LaAuGe [P63mc], under uniaxial strain of +0.8% in the [0001] direction
functional: DFT-r2SCAN
energy relative to the unstrained cell: 0.393 meV/atom
uniaxial stress, positive in tension: 0.436 GPa

B2 CaPd
functional: DFT-r2SCAN
volume: 21.5 Å³ per atom

VZrCSi [P4/mmm]
functional: DFT-PBEsol
density of states within about 0.2 eV of the Fermi level: 0.582 states/eV per atom
mean Fermi velocity: 3.185 10⁵ m/s
shear modulus (Hill average): 89.09 GPa
Young's modulus (Hill average): 227.8 GPa
elastic constant C11: 337.5 GPa
elastic constant C12: 192.9 GPa

ordered K0.75Li0.25Br [Pm-3m]
functional: DFT-PBEsol
mean electron mass: 0.40 electron masses